- WNbZr10 (P-1, no. 2): hybrid DFT (HSE06) density of states within about 0.4 eV of the Fermi level 1.068 states/eV per atom
- Ta7CaO9 (P4/mmm, no. 123), on the lattice of BaTa7O9: OFR2 density of states within about 0.4 eV of the Fermi level 0.219 states/eV per atom
- Cu15Ni (P-6m2, no. 187): DFT-PBEsol density of states within about 0.4 eV of the Fermi level 0.400 states/eV per atom
- Pt10TiTa (Pmmm, no. 47), on the lattice of TaTiIr10: r²SCAN-L density of states within about 0.4 eV of the Fermi level 0.708 states/eV per atom
- URuGa5 (P4/mmm), +2.4% uniaxial strain along [001]: DFT-PBEsol density of states within about 0.4 eV of the Fermi level 0.860 states/eV per atom, largest spin moment on one atom 1.688 μB, energy relative to the unstrained cell 3.481 meV/atom, uniaxial stress, positive in tension 2.664 GPa
- Co2PtSc (P4/mmm, no. 123), spins 90° spiral: hybrid DFT (HSE06) (remark: doubtful: the cells may be in different spin or electronic states, so their differences needn't come from the stated change) density of states within about 0.4 eV of the Fermi level 0.323 states/eV per atom, energy relative to the parallel start 81.48 meV per Co atom
- TiHf2VO8 (C222), +2% biaxial strain in the (100) plane: DFT-PBEsol density of states within about 0.4 eV of the Fermi level 0.285 states/eV per atom, spin polarisation near the Fermi level 90.97 %, largest spin moment on one atom 0.816 μB, energy relative to the unstrained cell 5.966 meV/atom, mean in-plane stress, positive in tension 3.886 GPa
- WNb3S7Te (Pm), +1.2% biaxial strain in the (001) plane: r²SCAN+rVV10 density of states within about 0.4 eV of the Fermi level 0.534 states/eV per atom, energy relative to the unstrained cell 4.075 meV/atom, mean in-plane stress, positive in tension 2.805 GPa
- Al2Mn6ScGe4 (P-6m2, no. 187), no spin: TASK density of states within about 0.4 eV of the Fermi level 1.113 states/eV per atom
- Eu4MgZn3Ge4 (Imm2): DFT (r2SCAN) density of states within about 0.4 eV of the Fermi level 1.884 states/eV per atom, spin polarisation near the Fermi level 95.37 %, largest spin moment on one atom 6.497 μB
- MoTaN2 (Pmm2, no. 25), Pmm2 order with 17% unlike pairs: LAK density of states within about 0.4 eV of the Fermi level 0.347 states/eV per atom
- Sn2Si4C3Ge3 (Pmm2, no. 25): TPSS density of states within about 0.4 eV of the Fermi level 0.055 states/eV per atom
- full-Heusler SnCo2Hf: DFT (LDA) density of states within about 0.4 eV of the Fermi level 0.815 states/eV per atom, spin polarisation near the Fermi level -15.68 %, largest spin moment on one atom 0.586 μB
- ZnAuBa (Cmcm, no. 63): r²SCAN+SOC density of states within about 0.4 eV of the Fermi level 0.589 states/eV per atom
- Y6P2SbAs3 (Cm, no. 8): PBEsol+SOC density of states within about 0.4 eV of the Fermi level 0.156 states/eV per atom
- Re2W2S5Te3 (P3m1, no. 156): DFT (LDA) density of states within about 0.4 eV of the Fermi level 0.354 states/eV per atom